{"compound": "Ru2RhNiAl4", "space_group": "Pmm2, No. 25", "system": "-3% axial strain in the [100] direction", "method": "r²SCAN", "remark": "doubtful: the average over energy may be far from the value at the Fermi level itself, and can even change the other way", "density of states within about 0.2 eV of the Fermi level [states/eV per atom]": 0.217}
{"compound": "Sc2GeTe", "space_group": "P63/mmc", "method": "LDA", "density of states within about 0.2 eV of the Fermi level [states/eV per atom]": 0.232}